Task: estimate the r²SCAN-D4//ωB97X-D3(BJ) result for the entrance-channel complex of MoCl5(g) + SiH3OSiOSiH3(g) → Mo(SiCl(OSiH3)2)Cl4(g) (doublet; second reactant: a molecular model of a twofold Si, which is a silylene; surface modeled: silica) (remark: not checked against measurements).
Answer: enthalpy at 298 K relative to the separated reactants -62.7 kJ/mol

Task: estimate the r²SCAN + Boltzmann transport result for Al-terminated CsCl-type NiAl(100) with 16.0 O atoms per nm², deposited at random and annealed (2-sample average, 131 Å² lateral cell) (remark: this method missed its lab check on pure metals).
Answer: diffuseness 1 - p of electron scattering (share of drift momentum lost, 0 if specular) 0.477 and added resistivity times thickness per surface of a thick film 5.42 μΩ cm nm

Q: What does r²SCAN (VASP) give for B on Ge's site at the intrinsic stacking fault on (111) in germanium (space group Fd-3m) (defect charge of -1) (remark: not checked against measurements)?
A: The segregation energy (on the site nearest the fault plane, negative if bound) is 0.086 eV and the segregation energy (on the lowest site near the fault, negative if bound) is 0.018 eV.

Task: estimate the rev-vdW-DF2 result for decomposition of adsorbed COOH to adsorbed CO and adsorbed OH on the Ru(10-15) surface.
Answer: C-O distance in the transition state (breaking bond) 1.62 Å, magnitude of the transition state's imaginary frequency (rigid slab) 256 cm-1, net Bader charge on the adsorbate in the transition state -0.48 e and zero-point correction to the forward barrier -0.08 eV

Task: estimate the HSE06 (partly with r²SCAN force constants) + T-matrix and Boltzmann transport result for Ga-site Zn (ZnGa) in gallium mononitride ([defect] = 1×10²⁰ cm⁻³, q = -1, ignoring scattering from mobile carriers) (remark: the same calculation in r2SCAN missed its lab check on dopants that give free carriers; the defect's scattering is probably a little low).
Answer: lattice thermal conductivity at 300 K (perpendicular to c) 192 W/(m K) and lattice thermal conductivity at 300 K (along c) 186 W/(m K)

Q: What does r²SCAN+rVV10 give for the reaction GeH3SiH3(g) → GeH2SiH3* + H* (dissociative adsorption) at two bonded surface atoms (bare Si and bare Si) on otherwise hydrogen-covered (110) surface of silicon (cell area 1.25 nm²)?
A: The change in the cell's outward dipole (at the transition state, from the surface before the step) is 0.39 e Å, the Hirshfeld charge of the reacting Ge atom (at the transition state) is 0.27 e, the Hirshfeld charge of the reacting H atom (at the transition state) is -0.06 e and the change in the cell's outward dipole (with the products adsorbed, from the surface before the step) is 0.04 e Å.

Q: What does r²SCAN+rVV10 give for a C atom (bonded to 3 H and C; one of 4 alike) of intact adsorbed Hf(NEtMe)4 on dried amorphous SiO2, with strained, exposed Si and 1.4 free OH per nm² (coverage 0.69 per nm²) (remark: one small patch, and a learned potential made the glass; the surface is metastable, as it has a lower form; at best metastable, as a reacted form is lower)?
A: The bond length C-H is 1.09 Å, the bond length C-C is 1.53 Å and the height above the adsorbate-free surface's top heavy atom is 1.4 Å.

Q: What does scalar-relativistic LDA give for an isolated neutral Br–Y atom pair (lowest-energy electronic solution found, head-on encounter, energy as ECM) (remark: not checked against measurements)?
A: The distance of closest approach (at 1 eV) is 1.849 Å, the distance of closest approach (at 3 eV) is 1.789 Å, the distance of closest approach (at 10 eV) is 1.648 Å, the distance of closest approach (at 30 eV) is 1.438 Å, the distance of closest approach (at 100 eV) is 1.143 Å and the distance of closest approach (at 300 eV) is 0.872 Å.

Q: What does r²SCAN-D4//ωB97X-D3(BJ) give for the dissociative attachment process e + F3NO → O⁻ + NF3 in the gas phase (remark: not checked against measurements)?
A: The thermochemical threshold energy at 0 K is 1.85 eV.

Q: What does r²SCAN+rVV10 give for O3 adsorbed on bare Rh(111) (coverage 1.01 per nm², intact) (remark: at best metastable, as a reacted form is lower in r2SCAN+rVV10)?
A: The shortest bond from adsorbate O to surface Rh is 1.97 Å and the largest change in O-O bond length on adsorption is 0.191 Å.

Task: estimate the r²SCAN+rVV10 result for the reaction Hf-O + H2O → Hf-OH + H-O of one molecule with one Hf-O bond in a-Hf2Si2O5N2 (at one 2.11 Å bond picked as typical, with the attacked Hf bonded to 4 O and 2 N, and the leaving O to 1 Si and 2 Hf at angles of 97° and 100° to the bond, before the molecule comes) (remark: a learned potential made the glass).
Answer: Bader charge of the attacked Hf 2.53 e and Bader charge of the leaving O -1.47 e

Q: What does PBE0-D3(BJ)//ωB97X-D3(BJ) give for the gas-phase dissociative electron attachment e⁻ + InMe(NH2)2 → InMe(NH2)⁻ + NH2 (remark: not checked against measurements; a structure keeps a stray imaginary mode)?
A: The thermochemical threshold energy at 0 K is 1.62 eV.